Simulation summary

HfF4(100) slab, ligand transfer F* + SnCl4 → Cl* + SnFCl3, which hands Cl to a top Hf atom (originally bonded to 6 F), 1.52 nm² cell by r2SCAN+rVV10 → d_Cl-Hf (new bond, product) 2.30 Å